Simulation summary

## bixbyite In₂O₃, Mg_In-V_O pair, in its lowest form at each charge
HSE06 hybrid DFT results
remark: not checked against measurements
algebraically smallest eigenvalue of P_ij, the elastic dipole tensor, in the +1 charge state with E_F at the valence-band edge (positive if the crystal expands): -4.7 eV
second-largest principal value of the elastic dipole tensor P_ij at q = +1 with the Fermi level at the valence band edge (positive sign for expansion): -1.1 eV
largest principal value of the elastic dipole tensor in charge state +1 with the Fermi level at the VBM (positive for lattice expansion): -0.1 eV

## amorphous hydrogenated silicon carbonitride (a-SiCN:H) containing 39 at.% hydrogen (Si₃₆N₂₂C₂₈H₅₄ model), reaction Si-CH3 + HBr → Si-Br + CH4 of one molecule with one Si-CH3 bond, at one 1.87 Å bond picked for a low product, with the attacked Si bonded to 2 N and 2 C, and the leaving C to 3 H and 1 Si at angles of 110°, 111° and 113° to the bond, at the transition state
r2SCAN+rVV10 results
remark: the glass is a bond-switching model
Bader charge on Si at the site of attack: 2.91 e
Bader charge of the leaving carbon: -0.70 e
Bader charge on the Br atom of the molecule: -0.59 e
AIM charge on the hydrogen atom being transferred: 0.28 e

## oxidative addition CuCl(g) + CH₃CH₂I(g) → Cu(C₂H₅)ClI(g)
ωB97M-V//ωB97X-D3(BJ) results
remark: this method missed its lab check on transition metals' reaction enthalpies; a species has a lower, rearranged form; a species is a high-lying triplet, not what would really form
enthalpy of reaction at 298 K: 68.2 kJ mol⁻¹
Gibbs free energy of reaction at 100 °C and 1 bar: 107.0 kJ mol⁻¹
Gibbs free energy of reaction at 200 °C and 1 bar: 118.6 kJ mol⁻¹
Gibbs free energy of reaction at 300 °C and 1 bar: 130.1 kJ mol⁻¹
Gibbs free energy of reaction at 400 °C and 1 bar: 141.6 kJ mol⁻¹

## alpha-quartz SiO₂, Mg_Si-N_O pair, charge +1, spin 1, about C1 symmetry, nucleus: O with 1 Si at 1.57 Å and 1 Mg at 1.84 Å, 2.86 Å from the atom with the most spin
r2SCAN on HSE06 geometries results
remark: in a test radical the isotropic part was over 25% off the all-electron value
¹⁷O isotropic hyperfine coupling constant: -2.00 MHz
¹⁷O dipolar hyperfine coupling T (A∥ = a_iso + 2T): -2.08 MHz

## porous carbon-doped oxide (SiCOH) with a methyl-to-silicon ratio of 2:3 (Si₂₇C₁₈O₄₅H₅₄ supercell), reaction Si-O + HF → Si-F + H-O of one molecule with one Si-O bond, at one 1.62 Å bond picked for a low transition state, with the attacked Si bonded to 3 O and 1 C, and the leaving O to 2 Si at an angle of 136° to the bond
r2SCAN+rVV10 results
remark: the glass is a bond-switching model; the highest of 2 saddles
ZPE correction to the TS energy (relative to the gas-phase molecule and the empty glass): 0.02 eV

## NHN_ads on nickel (111)
optB88-vdW//rev-vdW-DF2 results
remark: the same calculation in rev-vdW-DF2 missed its lab check
formation energy relative to NH₃(g) and H₂(g): 1.66 eV

## reaction Ru(Me-amd)2(CO)2* → Ru(Me-amd)2(CO)* + CO* on Ru(0001) precovered with 12.6 Si per nm², 1.59 nm² cell, Me-amd: N,N'-dimethylacetamidinate
harmonic transition-state theory on r2SCAN+rVV10//rev-vdW-DF2 results
remark: the same calculation in rev-vdW-DF2 missed its lab check on clean surfaces' barriers; the surface itself rearranges; an adsorbed state may be short-lived; the layer has a lower arrangement that the search missed; the layer rearranges into a lower form than its reference; the search may have missed a lower arrangement of the layer; DFT didn't follow the whole path; may be too fast, as any rise to the separated fragments isn't counted
decadic logarithm of the forward rate coefficient in s⁻¹ at 200 °C: 7.8
decadic logarithm of the forward rate coefficient in s⁻¹ at 300 °C: 8.1
decadic logarithm of the forward rate coefficient in s⁻¹ at 400 °C: 8.3

## TiI₄ bound to hydroxylated monoclinic HfO₂(1̄11), areal OH densities: terminal 2.3/nm², bridging 2.3/nm², coverage 0.76 per nm², intact
r2SCAN+rVV10 results
remark: not checked against measurements; a bond of the surface opens
adsorption energy E_ads (negative = exothermic): -2.54 eV

## CH₃CH₂C(O)CHCHCCH_ads on molybdenum (110)
rev-vdW-DF2 results
remark: this method missed its lab check on binding energies
free energy of adsorption with harmonic vibrational contributions at 200 °C and 10 Pa: -4.64 eV
free energy of adsorption with harmonic vibrational contributions at 300 °C and 10 Pa: -4.29 eV
free energy of adsorption with harmonic vibrational contributions at 400 °C and 10 Pa: -3.96 eV

## reaction Ni(CH2CHCH)(Cp)* → Ni(Cp)* + CH2CHCH* on Ni-terminated δ-Ni2Si(100) (axes b < a < c)
rev-vdW-DF2 results
remark: this method puts whole depositions too far uphill
energy change of the surface reaction, each species adsorbed on its own: 0.05 eV

## Al₂O₃ (space group No. 167), corundum-type structure, in biaxial tension in (11-20), equal strains in the plane, free along its normal
r2SCAN meta-GGA results
interatomic distance of the most elongated Al-O neighbor pair at 0% applied biaxial strain: 1.967 angstrom
interatomic distance of the most elongated Al-O neighbor pair at 0.8% applied biaxial strain: 1.983 angstrom
interatomic distance of the most elongated Al-O neighbor pair at 2% applied biaxial strain: 2.007 angstrom
interatomic distance of the most elongated Al-O neighbor pair at 4% applied biaxial strain: 2.054 angstrom
interatomic distance of the most elongated Al-O neighbor pair at 6% applied biaxial strain: 2.106 angstrom
interatomic distance of the most elongated Al-O neighbor pair at 8% applied biaxial strain: 2.171 angstrom

## Si₀.₅Ge₀.₅(100)-(2×1) with the dangling bond of every dimer atom saturated by one H, C atom (in C2H5O; bonded to 3 H and C) of reacted MeCHO (turned into C2H5O (with H from the slab, on Si)), coverage 0.82 per nm²
PBEsol ΔSCF on r2SCAN+rVV10 geometries results
remark: not checked against measurements; one random arrangement of the alloy; other products may be lower
core-level C 1s binding-energy shift (relative to C bonded to 3 H and C in gaseous MeCHO): -1.86 eV